Computed values

| Compound | Space group | System | Functional | Remark | Result |
|---|---|---|---|---|---|
| TiNi2Cu | Pmmn, #59 | upper face (111), I parallel to the (111) plane and ⊥ [10-1], single grain, diffuse surfaces (p = 0), lattice parameters with a less than b | r²SCAN + a Boltzmann size-effect model | not checked against measurements; its bulk resistivity comes from a calculation that missed its lab check | resistivity of a 5 nm wide square wire at 295 K 36.9 μΩ·cm; resistivity of a 10 nm wide square wire at 295 K 25.4 μΩ·cm; resistivity of a 20 nm wide square wire at 295 K 19.6 μΩ·cm |
| Ga-substituted wurtzite Al0.75Sc0.25N (16.7% cation-site substitution) | - | (0001) film, -1% biaxial strain, Al28Sc12Ga8N48 SQS cell, homogeneous polarization switching via the h-BN-like structure | r2SCAN | the same calculation in r2SCAN+rVV10 missed its lab check; real films switch at far lower fields | forward intrinsic coercive field (maximum-slope estimate from the switching path) 32.9 MV/cm; E_c,int from the path's maximum slope, backward direction 32.8 MV/cm |
| SiH2 on hydroxylated anatase TiO2(001) with 4.7 terminal OH per nm² | - | undissociated, 0.78 molecules/nm² | r²SCAN+rVV10 | the gap nearly closes, so it's sensitive to the cell and method; the real surface's reconstruction is left out; a bond of the surface opens | shortest bond length between an Si atom of the adsorbate and an O atom of the surface 1.62 angstrom; maximum change in Si–H bond length upon adsorption -0.039 angstrom |
| otherwise H-terminated Si(001)-(2×1) | - | reaction Si2H5* + H* → SiH2* + SiH4(g) (elimination from an adsorbed fragment; the group's SiH3 leaves with the other site's H, and its Si atom bonds to that site) at the two atoms of one dimer (Ge-Si2H5 and Ge-H), lateral cell area of 2.36 nm² | transition-state theory on RPBE//r²SCAN+rVV10 | not checked against measurements; a lower path may exist | base-10 logarithm of the barrier-crossing rate constant in s⁻¹ at 400 °C -0.8; base-10 logarithm of the barrier-crossing rate constant in s⁻¹ at 600 °C 2.9; base-10 logarithm of the barrier-crossing rate constant in s⁻¹ at 800 °C 5.2; base-10 logarithm of the barrier-crossing rate constant in s⁻¹ at 1000 °C 6.8 |
| gaseous Mg(SiH3)2 | - | name: bis(silyl)magnesium | binary-encounter-Bethe (BEB) theory on Hartree-Fock orbitals with an ωB97M-V threshold | not checked against measurements | total electron ionization cross section at 70 eV 12.5 Å²; total electron ionization cross section at 100 eV 11.3 Å²; total electron ionization cross section at 200 eV 8.04 Å²; total electron ionization cross section at 500 eV 4.34 Å²; total electron ionization cross section at 1000 eV 2.54 Å² |
| gaseous RuH2F2 | - | name: difluorodihydridoruthenium | ωB97M-V without VV10//ωB97X-D3(BJ) | - | electric dipole moment 0.55 D |
| initial complex of TaBr5 with AlCl3 on the gas-phase ligand-exchange pathway to TaBr4Cl + AlBrCl2 | - | spin singlet | ωB97X-D3(BJ) | - | Ta–Br separation for the bond that undergoes scission in the reaction 2.62 angstrom; MBO(Ta–Br) for the bond broken during the reaction 0.70; Al–Cl separation for the bond that undergoes scission in the reaction 2.11 angstrom; MBO(Al–Cl) for the bond broken during the reaction 1.10; separation of the tantalum and chlorine atoms between which the reaction forms a bond 4.01 angstrom; MBO of the Ta–Cl bond that forms in the reaction 0.05 |
| the aqueous cleavage of the Si-N bond of Si(NHSiH3)(NH2)2-NHSiH3 (a cluster model of silicon nitride) by HF with H3O⁺ | - | 3 further explicit waters, etchant at 1 mol/L, its parts already together, associative path | PBE0-D3(BJ)/SMD//B3LYP-D4 | this method missed its lab check; probably overstates the barrier, as another protonated group would leave first; ωB97M-V's Si-N barriers are far below those from measured etch rates | Gibbs free energy barrier at 25 °C (largest rise from the reactants or any preceding minimum) 50.7 kJ/mol; log10 of the pseudo-first-order Eyring rate constant per bond in s⁻¹ at 25 °C and 1 mol/L preassociated etchant 3.9 |
| Mo(110), with half a layer of O in threefold hollows (2×1) | - | C atom (bonded to 3 H and N; one of 6 alike) of intact adsorbed ZrCp(NMe2)3, coverage 0.89 per nm² | r²SCAN ΔSCF on r²SCAN+rVV10 geometries | its lab check passed, but had no case like this; at best metastable, as a reacted form is lower | C 1s core-level binding energy (CLBE, Fermi-level reference, aligned to one measured peak) 285.23 eV |
| ruthenium aluminide | Pm-3m, #221 | unsupported 1.04-nm-thick nanosheet with (100) faces, made, 7 atomic layers, Al-terminated on both sides, ordered N adlayer of 5.6 atoms/nm² on the top surface | r2SCAN | - | N height above the topmost atom of the film 0.62 angstrom; shortest N–Al adsorbate–substrate distance 1.78 angstrom |
| α-cristobalite SiO2(101) with 4.9 single silanols per nm² | - | etch step (*O)3Ti(OH) + HF(g) + H2O(g) → (*O)3TiF + H2O(g) + H2O(g) (HF replacing OH, with H2O as the proton's relay; Ti in place of the reacting Si atom), 1.63 nm² cell | HSE06-D3(BJ)//r²SCAN+rVV10 with a CCSD(T) cluster correction | r2SCAN+rVV10 missed its lab check on barriers; a barrierless path may exist; a higher saddle may lie on the way; the saddle covers only a later part of the step | barrier height above the first point on the reaction path 0.12 eV; energy of the transition state with respect to the infinitely separated reactants -1.49 eV; overall E_a (max. rise from any state to a later one, incl. desorption) 1.30 eV |
| bare TiN(100) | - | C atom (bonded to H and 2 C; one of 5 alike) of intact adsorbed PhSH, coverage 0.86 per nm² | PBEsol ΔSCF on r²SCAN+rVV10 geometries | its lab check passed, but had no case like this | C 1s core-level binding energy (CLBE, Fermi-level reference, aligned to one measured peak) 285.04 eV |
| gas-phase ion-pair formation e⁻ + TaCl3(OtBu) → TaCl2(OtBu)⁺ + Cl⁻ + e⁻ | - | - | PBE0-D3(BJ)//ωB97X-D3(BJ) | not checked against measurements | thermochemical threshold E_th(0 K) 7.41 eV |
| cubic (zinc blende) Al0.75Sc0.25N with 2.08% cation substitution by Zn and 2.08% anion substitution by O | - | fully relaxed, single Al35Sc12ZnN47O SQS | r²SCAN+rVV10 | - | average Bader charge per Al atom 2.48 e; average Bader charge per Sc atom 1.87 e; average Bader charge per Zn atom 1.06 e; average Bader charge per N atom -2.32 e; average Bader charge per O atom -1.52 e |
| tetragonal P42/nmc phase of HfO2 with Al (12.5% of cation sites) and Ti (6.25% of cation sites), charge-balanced by vacancies on 3.12% of the O sublattice | - | fully relaxed, single Hf26Al4Ti2O62 SQS | HSE06 on r²SCAN+rVV10 geometries | not checked against measurements; the tetragonal cell is distorted, and is tetragonal only on average | theoretical electronic band gap (counting any defect levels) 4.72 eV |
| amorphous InGaZnO4 cooled from the melt at 3 K/ps | - | Ga atom (bonded to 4 O; 3.33 Å from the defect) at interstitial H (charge -1; as a hydroxyl; nearest metals Ga at 2.4 Å, In at 2.5 Å, In at 2.8 Å, In at 3.2 Å and Zn at 3.3 Å) | HSE06 on r²SCAN geometries | such values missed their lab check; a learned potential made the glass; it may ionize in a larger cell; metals trap two of the electrons, and in HSE06 such forms are almost never as stable as charge +1; includes a lasting rearrangement of the glass | ⁷¹Ga NMR quadrupolar coupling parameter C_Q -20.7 MHz |